Compound & Method & Shortest nearest-neighbor distance across the interface [Å] & Interface dipole barrier [eV] \\
\hline
Im-3m Cs(111) on P63/mmc SrAgP(0001) & r2SCAN+rVV10 & 3.59 & 0.443 \\